Computed values

Calculations on TiCr2AlC2 (P63/mmc) (+2% uniaxial strain along [0001], other dimensions held) with PBEsol+DMFT yield a theoretical E_g of 0.00 eV.
With HSE06, we obtain for Pt3Ag5 (R-3m) a theoretical E_g of 0.00 eV.
Calculations on TiRuBi2O6 (C2/m) (at 16 GPa) with LDA yield a theoretical E_g of 0.00 eV.
As measured, Co2B (I4/mcm) at ambient pressure has a band gap of 0 eV (a metal, no gap). Calculations on Co2B (I4/mcm) (at 2.5 GPa) with HSE12s (remark: doubtful: the cell isn't fully relaxed) yield a theoretical E_g of 0.00 eV.